Computed values

Within PBEsol ΔSCF on r2SCAN geometries, the point defect Si_Sn in rutile stannic oxide (charge 0, atom: Sn with 6 O at 2.04 to 2.11 Å, 3.1 Å from the defect) (remark: such values missed their lab check, which had only other elements) is found to have a ΔBE(Sn 3d) vs. defect-free bulk of 0.12 eV.